With DFT-r2SCAN, we obtain for interstitial H in HfSiO4 (space group I41/amd) (charge +1, C1 symmetry, local vibrational mode: the highest of 4, mainly a stretch of O-H) (remark: rough, as the stretch pulls hard on its neighbours) a harmonic vibrational wavenumber of 3189 cm^-1, a harmonic vibrational frequency of the deuterated defect (H → D) of 2323 cm^-1 and a harmonic wavenumber after ¹⁶O → ¹⁸O isotopic substitution of one oxygen atom 1.00 Å from the defect's hydrogen of 3179 cm^-1.

Calculations on a Ca(Al)-C(Al) pair in sapphire (Al2O3) (defect charge -2, C1 point symmetry) with DFT-r2SCAN yield a minimum C-O bond distance at the defect site of 1.308 Å and a net spin magnetic moment of 0 μB.

Calculations on the etch step (*N)SiF3 + H2O(g) → *NH + SiF3(OH)(g) (H2O breaking the last Si-N back bond; once the site has reacted with 2 HF) on β-Si3N4(0001) with 6.0 OH and 6.0 NH per nm² (1.50 nm² cell) with transition-state theory on HSE06-D3(BJ)//r²SCAN+rVV10 (remark: r2SCAN+rVV10 missed its lab check on barriers; the surface is metastable, as it has a lower form) yield a log10(r/s⁻¹) for barrier crossing per vacant site from the gas at 1 Torr and 25 °C of -14.9, a log10(r/s⁻¹) for barrier crossing per vacant site from the gas at 1 Torr and 250 °C of -7.9, a log10(r/s⁻¹) for barrier crossing per vacant site from the gas at 1 Torr and 600 °C of -4.0, a log10 of the rate constant in s⁻¹ for passage from the adsorbed state through the TS at 25 °C of -12.8, a log10 of the rate constant in s⁻¹ for passage from the adsorbed state through the TS at 250 °C of -2.3 and a log10 of the rate constant in s⁻¹ for passage from the adsorbed state through the TS at 600 °C of 3.2.

Calculations on the F–vacancy pair moving on the O sublattice in β-Ga2O3 (path: the lowest for long-range travel along one line, charge +1) with DFT-PBEsol (remark: a rival form or path lies close; not checked against measurements) yield a minimum eigenvalue of ΔPij = Pij(saddle) − ⟨Pij(ground state)⟩, averaged over orientations, P being the elastic dipole tensor (positive for expansion) of -3.6 eV, an intermediate principal value of the saddle-point elastic dipole tensor relative to the orientation-averaged ground state (positive = expansive) of 7.5 eV and a largest eigenvalue of ΔPij = Pij(saddle) − ⟨Pij(ground state)⟩ averaged over orientations (positive for lattice expansion) of 18.5 eV.